Calculated properties

## Co self-adatom on Co(0001) with 25 at.% Ta in the outermost layer
RPBE results
remark: the added element's arrangement is assumed
distance to the nearest Co atom (at the easiest hop's saddle): 2.17 Å
height above the clean surface's outermost atom (at the easiest hop's saddle): 1.68 Å
Bader charge (at the easiest hop's saddle): -0.06 e
magnitude of its Hirshfeld spin moment (at the easiest hop's saddle): 1.84 μB

## Cl-covered Si(001)-2×1, reaction AsH3(g) + Cl* → AsH2* + HCl(g) (exchange with a surface group; the two bonds swap partners) at a surface Si atom, 2.36 nm² cell
r2SCAN+rVV10 results
remark: not checked against measurements; includes a rearrangement after desorption
desorption energy of the gaseous product: -0.17 eV

## low-density a-InGaZnO<sub>4</sub> (ρ = 4.75 g/cm³), O atom (bonded to 1 Ga and 3 Zn; 2.85 Å from the defect) at interstitial H (charge -1; as H on metal; nearest metals Zn at 1.6 Å, In at 2.5 Å, Zn at 2.7 Å, Zn at 3.0 Å and In at 3.1 Å)
HSE06 on r2SCAN geometries results
remark: such values missed their lab check; a learned potential made the glass; usually not the lowest form at this charge; includes a lasting rearrangement of the glass
quadrupole coupling C_Q of ¹⁷O: -1.31 MHz

## gaseous ZrCl3(OtBu)⁺, doublet, cation of: (tert-butoxo)trichlorozirconium
ωB97X-D3(BJ) results
zero-point energy: 3.452 eV

## gaseous V(OiPr)⁺, quartet, cation of: isopropoxovanadium
ωB97X-D3(BJ) results
Hirshfeld charge on the V atom: 0.94 e
Hirshfeld charge on the isopropoxo ligand: 0.06 e
Hirshfeld spin population on the V atom: 3.05
Hirshfeld spin population on the isopropoxo ligand: -0.05

## gaseous MoO2Me, name: methyldioxomolybdenum
ωB97M-V without VV10//ωB97X-D3(BJ) results
remark: not checked against measurements
mean static electronic polarizability: 8.95 Å³

## the reaction RhCl(PF3)2* → RhCl(PF3)* + PF3* on Rh(111) precovered with 3.8 NH per nm², 1.57 nm² cell
rev-vdW-DF2 results
Rh-P distance in the transition state (breaking bond): 2.67 Å
magnitude of the transition state's imaginary frequency (rigid slab): 69 cm-1
net Bader charge on the adsorbate in the transition state: -0.50 e
zero-point correction to the forward barrier: -0.02 eV

## SiCl<sub>2</sub> adsorbed on Si-terminated t-WSi<sub>2</sub>(112)
rev-vdW-DF2 results
remark: this method missed its lab check on binding energies
harmonic free energy of adsorption at 10 Pa (200 °C): -0.87 eV
harmonic free energy of adsorption at 10 Pa (300 °C): -0.61 eV
harmonic free energy of adsorption at 10 Pa (400 °C): -0.35 eV